Simulation summary

Calculations on the loss of one F atom from adsorbed RuOF₄ to the Ru(0001) surface, leaving RuOF₃* and F*, at a hydrogen precoverage of 11.8 atoms per nm² (1.02 nm² cell) with r2SCAN+rVV10//rev-vdW-DF2 (remark: the same calculation in rev-vdW-DF2 missed its lab check on clean surfaces' barriers) yield an energy barrier for the surface reaction from the adsorbed initial state of 0.05 eV, a transition-state level on the energy profile, with the gas-phase reactant as zero of -3.61 eV and a change in transition-state energy from the clean surface, with both energies relative to the gas of 1.48 eV.
Calculations on the dissociation of adsorbed (CH₃)₂NNH₂ to adsorbed N(CH₃)₂ and NH₂ on the Mo(110) surface with CH₂CHCH₂ preadsorbed at a coverage of 2.7 nm⁻² (1.12 nm² cell) with RPBE//rev-vdW-DF2 (remark: the layer rearranges into a higher form than its reference, and a lower one may exist) yield an energy barrier for the surface reaction from the adsorbed initial state of 0.64 eV and a change in transition-state energy from the clean surface, with both energies relative to the gas of 0.96 eV.
Calculations on the elementary step SiH₃Cl* → SiH₃* + Cl* on CoSi₂(111) (Si termination) with N,N'-diisopropylacetamidinate pre-adsorbed at 1.3 per nm² (1.49 nm² cell, iPr-amd: N,N'-diisopropylacetamidinate) with rev-vdW-DF2 (remark: this method missed its lab check on clean surfaces' barriers) yield an energy barrier for the surface reaction from the adsorbed initial state of 0.84 eV, a reverse activation barrier from the separately adsorbed products of 1.54 eV and a transition-state level on the energy profile, with the gas-phase reactant as zero of 0.46 eV.
Calculations on the reaction Ni(dmap)2* → Ni(CH3N(CH3)CH2C(CH3)O)(dmap)* + H* on Al/Ni-terminated NiAl(110) precovered with 21.9 Ni per nm² (1.64 nm² cell, dmap: 1-dimethylamino-2-propoxide) with optB88-vdW//rev-vdW-DF2 (remark: the same calculation in rev-vdW-DF2 missed its lab check on clean surfaces' barriers) yield an energy barrier for the surface reaction from the adsorbed initial state of 0.92 eV and a transition-state level on the energy profile, with the gas-phase reactant as zero of -2.10 eV.
Calculations on the reaction Ru(chd)(CO)3* → Ru(CO)3* + chd* on Al-terminated RuAl(100) precovered with 4.3 C2H5 per nm² (1.61 nm² cell, chd: 1,3-cyclohexadiene) with rev-vdW-DF2 (remark: this method missed its lab check on clean surfaces' barriers) yield an energy barrier for the surface reaction from the adsorbed initial state of 0.85 eV.
Calculations on the reaction Hf(NH3)CpCl3* → HfCpCl3* + NH3* on Hf/N-terminated HfN(100) with RPBE//rev-vdW-DF2 (remark: an adsorbate's ring lies on the surface, and has nearly left its metal; the barrier may be far too high, as the path may not begin at the reactant's lowest pose) yield an energy barrier for the surface reaction from the adsorbed initial state of 0.68 eV.
Calculations on cyclo[CH₂CH₂CH₂CH₂CH₂CH₂CHCH]* + * → cyclo[CH₂CH₂CH₂CHCH₂CH₂CHCH]* + H* over Ir(100) with rev-vdW-DF2 (remark: this method missed its lab check) yield an energy barrier for the surface reaction from the adsorbed initial state of 0.62 eV and a transition-state level on the energy profile, with the gas-phase reactant as zero of -1.43 eV.
With rev-vdW-DF2, we obtain for the reaction Rh(EtCp)(cod)* → Rh(cyclo[CH2CH2CHCHCH2CHCHCH])(EtCp)* + H* on Rh(211) precovered with 7.9 NH per nm² (1.78 nm² cell, cod: 1,5-cyclooctadiene) (remark: this method missed its lab check on clean surfaces' barriers) an energy barrier for the surface reaction from the adsorbed initial state of 1.03 eV.